At the DFT-PBEsol level, ZnSnSSe (Pmmn) (remark: without LO-TO splitting) shows a highest Γ-point phonon frequency of 216 1/cm. At the SevenNet-l3i5 (machine-learned potential) level, SnIn$_{2}$Zn$_{6}$Sc$_{6}$ (C2/m) (remark: without LO-TO splitting) shows a highest Γ-point phonon frequency of 211 1/cm.